First-principles data

Tc on Hf's site in monoclinic HfO2 in P21/c (charge +2, spin 1/2, about C1 symmetry, nucleus: Tc with 7 O at 1.82 to 2.27 Å, part of the defect and with the most spin) was studied in DD-PBE0 on HSE06 geometries, where its Voronoi spin population of the atom equals 0.805 electrons.
A defect pair of a vanadium-for-silicon substitution and the carbon self-interstitial in 4H-silicon carbide (4H polytype, charge +2, spin 1/2, on the quasi-cubic site of Si, about Cs symmetry, nucleus: Si with 4 C at 1.87 to 1.90 Å, 4.09 Å from the atom with the most spin, mean of 2 alike) was studied in HSE, where its Voronoi spin population of the atom equals 0.011 electrons, its atomic s spin population ρs (PAW sphere) equals 0.001 electrons, its atomic p spin population ρp (PAW sphere) equals 0.005 electrons and its Nd↑ − Nd↓ in the atom's PAW sphere equals 0.003 electrons.